TiTcSn4(0 0 1) slab (#140) by DFT-r2SCAN => work function Φ 3.73 eV
Fe2GeSi(0 0 1) slab (#123), NSP calculation by DFT-r2SCAN => work function Φ 4.55 eV